r2SCAN+D4 run on 4H-ZnS finished: lowest optical phonon at the zone centre (negative if imaginary) = 56.57 cm⁻¹, mean electronic relative permittivity = 5.413 [expt.: ZnS (phase not stated): electronic permittivity 5.2]